* antipolar o-HfO2 (Pbca) containing 6.25% La and 6.25% Y on a cation basis plus compensating V_O on 3.12% of the O sublattice, zero pressure, one Hf28La2Y2O62 SQS: HSE06 on r²SCAN+rVV10 geometries (remark: not checked against measurements) energy relative to the polar Pca21 phase -1.1 meV per formula unit
* a-In–Ga–Zn–O with cation ratio In:Ga:Zn = 1:1:2, Zn atom (bonded to 4 O; 2.94 Å from the defect) at interstitial H (charge -1; as H on metal; nearest metals Zn at 1.7 Å, In at 1.9 Å, Zn at 2.3 Å, Zn at 2.9 Å and Ga at 3.1 Å): HSE06 on r²SCAN geometries (remark: such values missed their lab check; a learned potential made the glass; usually not the lowest form at this charge; includes a lasting rearrangement of the glass) quadrupole coupling C_Q of ⁶⁷Zn 28.9 MHz
* zinc blende indium phosphide in F-43m, substitutional Fe on the In site, q = -1, S = 4/2, without phonon–carrier scattering, n_def = 1×10²⁰ cm⁻³: r²SCAN + T-matrix and Boltzmann transport (remark: this method missed its lab check on dopants that give free carriers; the defect's scattering is probably a little low; leaves out scattering by the defect's spin or reorientation) reduction of the lattice thermal conductivity at 300 K 45 %, added thermal resistivity at 300 K 13 m K/kW
* α-cristobalite SiO2(101) with 4.9 Si-CH3 per nm², recoil ejection of H from the surface, individual trajectory of hydrogen recoiling perpendicularly outward from the very top of the slab, initial kinetic energy 5.198 eV, 1 H–C bond to the surface, 0 K, 1.63 nm² cell: r²SCAN molecular dynamics gain in potential energy (at 1.79 fs) 1.41 eV, gain in potential energy (at 4.1 fs) 3.32 eV, gain in potential energy (at 7.65 fs) 4.35 eV, gain in potential energy (at 16.76 fs) 4.68 eV, gain in potential energy (at 32.46 fs) 4.74 eV